Simulation summary

Q: What does DFT (r2SCAN) give for Au6 Sn1 Zn8 in No. 148?
A: The electronic density of states near the Fermi level (within about 0.4 eV) is 0.250 states/eV per atom.

Q: What does MS-B86bl give for a substitutional In impurity at the Al site (In_Al) in Al1 Au1 in No. 187 (5.56% In-doped)?
A: The electronic density of states near the Fermi level (within about 0.4 eV) is 0.297 states/eV per atom.